orthorhombic PdS2 (Pbca), electrons
functional: HSE06 + spin-orbit coupling
highest power factor over relaxation time (300 K): 15 ×10¹⁰ W/(m K² s)
highest power factor over relaxation time (600 K): 43 ×10¹⁰ W/(m K² s)
highest power factor over relaxation time (900 K): 66 ×10¹⁰ W/(m K² s)

BaCuTe3Y (Cmcm, No. 63)
functional: r2SCAN
band gap's slope at 300 K (by vibrations at a fixed lattice): -0.14 meV/K
band gap's zero point shift (by vibrations at a fixed lattice): -44 meV
band gap's shift at 300 K (by vibrations at a fixed lattice): -72 meV